Calculated properties

At the HSE06-D3(BJ)//r2SCAN+rVV10 level, the etch step (*CH2)Si(CH3)3 + H2O(g) → *CH3 + Si(CH3)3(OH)(g) (H2O breaking the last Si-C back bond) on (101) surface of α-cristobalite SiO2 with a single-silanol density of 4.9 nm⁻² (1.63 nm² cell) (remark: not checked against measurements) shows an energy change on adsorption of the intact reactant (negative if bound) of -0.62 eV, an E(separated products) − E(separated reactants) of -0.61 eV, a reaction energy before product desorption (relative to isolated reactants) of -1.29 eV and a desorption energy of the gas-phase product of 0.67 eV.
At the B2GP-PLYP-D3(BJ)//ωB97X-D3(BJ) level, the gas-phase dissociative ionization e⁻ + NbCl5(NCMe) → NbCl5⁺ + MeCN + 2 e⁻ (NCMe: acetonitrile) (remark: not checked against measurements) shows a thermochemical threshold at 0 K of 10.97 eV.
According to RPBE//rev-vdW-DF2, the reaction Co(Me-amd)2* → Co(CH3NC(CH3)NCH2)(Me-amd)* + H* on Co/Si-terminated CoSi(100) precovered with 2.6 N(CH3)2 per nm² (1.56 nm² cell, Me-amd: N,N'-dimethylacetamidinate) (remark: the reactant is unbound in this method, so this means little) has an activation energy from the adsorbed reactant of 1.68 eV.
At the optB88-vdW//rev-vdW-DF2 level, ZrBr3 adsorbed on Al-terminated D023-ZrAl3(110) (remark: the same calculation in rev-vdW-DF2 missed its lab check) shows an adsorption energy E_ads (negative = bound) of -3.04 eV and a formation energy E_f with respect to solid zirconium and gaseous HBr and H2 of -6.01 eV.
At the harmonic transition-state theory on r2SCAN+rVV10//rev-vdW-DF2 level, the decomposition of adsorbed Mo(NH2)(HI)I2 to adsorbed Mo(NH2)I2 and HI over the Mo/N-terminated (001) surface of β-Mo2N (remark: the same calculation in rev-vdW-DF2 missed its lab check on barriers; the program warned about an electronic state) shows a log10 of the backward rate constant in site⁻¹ s⁻¹ at 300 °C and unit coverages of 6.9.
According to r²SCAN, Mg at the coincidence interface of Cu(111) with O-terminated α-quartz SiO2(0001) (most stable interstitial site that displaces no host atom, one solute atom per 0.66 nm², matched at 4:1 surface cells, rotated by 0°, SiO2 strained by 2.8% and 2.8%) (remark: not checked against measurements; an idealized interface, with no sites tried inside the SiO2) has a solute segregation energy, referenced to a substitutional site in bulk Cu (negative values favour segregation) of -2.03 eV.
At the HSE06 level, O vacancy near the amorphous SiO2/amorphous InGaZnO4 interface (model 2) (0.4 Å into the amorphous SiO2 from interface 1) (remark: one site in one model; a metastable level; includes a wider rearrangement of the stack; an unsure charge correction; this method missed its lab check) shows a trap energy E_T − E_V for the +2/+1 transition, with respect to the a-InGaZnO4 valence band of 1.86 eV.
At the G0W0@ωB97X-D3(BJ)//ωB97X-D3(BJ) level, gaseous Sr(OH)2 (name: dihydroxostrontium) (remark: not checked against measurements) shows a binding energy of the occupied level numbered 2 from the HOMO, degenerate sets counted once of 9.7 eV, a binding energy of the occupied level numbered 3 from the HOMO, degenerate sets counted once of 13.7 eV, a binding energy of the occupied level numbered 4 from the HOMO, degenerate sets counted once of 14.6 eV and a binding energy of the occupied level numbered 5 from the HOMO, degenerate sets counted once of 27.7 eV.
According to LAK on r2SCAN geometries, an O atom (bonded to 2 In and 1 Ga; 3.78 Å from the defect) at interstitial H (charge +1; as a hydroxyl; nearest metals In at 2.5 Å, In at 2.5 Å, In at 2.8 Å, In at 3.0 Å and In at 3.3 Å) in amorphous In-Ga-Zn oxide (In:Ga:Zn = 4:1:1) (remark: such values missed their lab check; a learned potential made the glass) has a ¹⁷O NMR quadrupolar coupling parameter C_Q of 4.45 MHz.
According to PBEsol, the band of the N-H stretch of hydrogen-bonded NH2 bonded to Hf and Si (one mode per cell) at the reacting site after the step N-HfCl2(NH2)* + NH3 → N-HfCl(NH2)2* + HCl (earlier: HfCl4 binds at N-H and loses Cl as HCl, then NH3 replaces the grafted group's Cl with NH2, releasing HCl) on β-Si3N4(0001) with 6.0 NH2/nm² and 6.0 NH/nm² (1.5 nm² cell) (remark: the product may have lower forms) has an average length of the stretching bonds of 1.056 angstrom.
According to r2SCAN on HSE06 geometries, a Ge–Hf defect pair (GeZr–HfZr) in monoclinic ZrO2 (charge +1, spin 1/2, about C1 symmetry, nucleus: Zr with 7 O at 2.03 to 2.22 Å, 2.22 Å from the atom with the most spin) (remark: the isotropic part lacks core polarization; in a test radical the isotropic part was over 25% off the all-electron value) has a Zr-91 spin-dipolar hyperfine constant A_dip (A∥ = A_iso + 2A_dip) of -0.58 MHz.
At the transition-state theory with Eckart tunneling on ωB97M-V//ωB97X-D3(BJ) level, the gas-phase formation of Al(C2H5)(CH3O)2 and C2H6 from Al(C2H5)2(CH3O) and CH3OH by protonolysis (remark: this method missed its lab check on rates; overstated, as the saddle lies below the reactants) shows a log10 of the fraction of collisions leading to reaction at 100 °C (high-pressure limit) of -3.5, a log10 of the fraction of collisions leading to reaction at 200 °C (high-pressure limit) of -3.9, a log10 of the fraction of collisions leading to reaction at 300 °C (high-pressure limit) of -4.2 and a log10 of the fraction of collisions leading to reaction at 400 °C (high-pressure limit) of -4.4.
According to r2SCAN with HSE06 band edges, vanadium at the Te position in alpha-TeO2 [P4_12_12, no. 92] (remark: less sure for a partly filled d or f shell; the host's gap may be too narrow; this method missed its lab check) has a (+/0) CTL above the VBM of 2.23 eV, a (+/0) CTL below the CBM of 1.93 eV, a (0/-) CTL above the VBM of 2.65 eV and a (0/-) CTL below the CBM of 1.51 eV.
At the RPBE ΔSCF on r2SCAN+rVV10 geometries level, a surface W atom (bonded to 10 W, and to C and Al of the adsorbate; 0.1 Å above the adsorbate-free surface's top heavy atom; one of 2 alike) beside intact adsorbed AlEt3 on clean (110) surface of tungsten (coverage 0.88 per nm²) (remark: its lab check passed, but had no case like this; at best metastable, as a reacted form is lower) shows a BE(W 4f7/2) relative to the Fermi edge with single-line experimental calibration of 31.12 eV and a W 4f7/2 chemical shift referenced to the substrate's own W 4f7/2 line of -0.27 eV.
According to ωB97M-V/SMD//B3LYP-D4, Si–O bond cleavage in Si(OH)F2-OSiH3 (SiO2 cluster model) by two HF molecules in aqueous solution (3 further explicit waters, etchant at 1 mol/L, its parts already together, associative path) (remark: this method missed its lab check) has a Gibbs free energy of association of the separated reactants into the reactant complex at 25 °C of 25.4 kJ/mol.
According to r2SCAN-D4//ωB97X-D3(BJ), the gas-phase OA reaction Rh(acac)(cod) + SiH2Cl2 ⟶ Rh(SiH2Cl)Cl(acac)(cod) (acac: acetylacetonate, cod: 1,5-cyclooctadiene) (remark: the same calculation in ωB97M-V missed its lab check on activation energies; a lower saddle may exist) has an enthalpy of the singlet transition state relative to the separated reactants at 298 K of 63.0 kJ/mol.